Computed values

hydrogen-terminated silicon (100)-(2×1) with singly capped dimer atoms, modified by adding 5.1 × 10¹⁴ cm⁻² of HCl, recoil ejection of SiH3 from the surface, kick along the outward normal to the group SiH3 as a whole, which has 1 Si-Si bond to the surface and whose Si lies 2.39 Å below the highest atom, 1.18 nm² cell at 0 K | DFT (r2SCAN) (remark: this method missed its lab check on differences between elements' cohesive energies) | frozen-atom removal energy (to take neutral SiH3 far away with every atom frozen) 2.84 eV